Formula	Space group	Functional	Remark	Result
Ag3Cs3Sb2	R-3m	r2SCAN+rVV10	-	energy liberated on incorporation of O2 5.98 eV per molecule; first-step O2 uptake by mass 2.5 %
CsInTe3	P21/c	r2SCAN+rVV10	the crystal is unstable	energy liberated on incorporation of O2 4.85 eV per molecule
Li2ZrN2 (lithium zirconium nitride)	P-3m1	DFT-r2SCAN	-	energy liberated on incorporation of O2 8.00 eV per molecule; first-step O2 uptake by mass 9.0 %
CdAs2 (cadmium diarsenide)	I4122	DFT-r2SCAN	-	energy liberated on incorporation of O2 4.51 eV per molecule; first-step O2 uptake by mass 12.2 %
Pt2RbS3	R-3m	r2SCAN+rVV10	-	energy liberated on incorporation of O2 4.79 eV per molecule; first-step O2 uptake by mass 5.6 %
AgP2ScSe6	P-31c	r2SCAN+rVV10	-	energy liberated on incorporation of O2 6.82 eV per molecule; first-step O2 uptake by mass 9.3 %
AsCoTe	P213	r2SCAN+rVV10	the crystal is unstable	energy liberated on incorporation of O2 5.09 eV per molecule
S5SnTb2	Pbam	DFT-r2SCAN	the crystal is unstable	energy liberated on incorporation of O2 5.91 eV per molecule